DFT results

1. SnCa₆O₈ [No. 225]: r2SCAN for the defects, against the other code's G0W0 band edges p-type doping limit above G0W0's valence-band top 2.60 eV, n-type doping limit below G0W0's conduction-band bottom 0.64 eV
2. kesterite SnZnAg₂Te₄: r2SCAN+rVV10 for the defects, against the other code's G0W0 band edges p-type doping limit above G0W0's valence-band top 0.31 eV, n-type doping limit below G0W0's conduction-band bottom -0.08 eV